Simulation summary

## ZrS3 (P21/m)
r2SCAN+rVV10 results
remark: the highest of several in any direction
ωLO(Γ): 537 cm⁻¹

## InTe-II
LDA results
remark: the same as its TO mode, since it is a metal in this method
ωLO(Γ): 92.9 cm⁻¹